| Crystal | Case | Method | Remark | net growth per cycle of scandium at a deposition temperature of 400 °C [atoms/nm²] |
|---|---|---|---|---|
| thermal ALD growth of ScSi on Sc,Si-terminated ScSi (010) (c < a < b) with ScCl₃ as the first reactant and SiH₃N(CH₃)₂ as the second | doses: 10 Pa for 2 s then 100 Pa for 10 s, with 5 s purges | a mean-field microkinetic model on optB88-vdW//rev-vdW-DF2 (worse than guessing on published processes) | this model missed its lab check; the model has no silicide that is richer in Si; no growth of ScSi, with solid SiC favoured; that may be false, as this functional puts deposition too far uphill | 0.00 |